First-principles data

* In2AlBSb4 (#1), neutral V_B defect, 32-atom cell: DFT-PBEsol electronic density of states near the Fermi level (within about 0.4 eV) 0.185 states/eV per atom
* Zr5TiN (#8): DFT-r2SCAN electronic density of states near the Fermi level (within about 0.4 eV) 0.872 states/eV per atom, excess enthalpy over a mechanical mixture of P-31m Zr6N and P-31m Ti6N 26.93 meV atom⁻¹
* 1T-vanadium disulfide (#164), Te_V defect, 1 in 9: SCAN+rVV10 electronic density of states near the Fermi level (within about 0.4 eV) 0.338 states/eV per atom, spin polarization around the Fermi energy 58.89 %, total magnetic moment per cell 8.088 μ_B, largest single-site spin moment (m_max) 1.585 μ_B
* UPdGa (#157): DFT-r2SCAN electronic density of states near the Fermi level (within about 0.4 eV) 1.047 states/eV per atom, spin polarization around the Fermi energy 53.12 %, largest single-site spin moment (m_max) 2.361 μ_B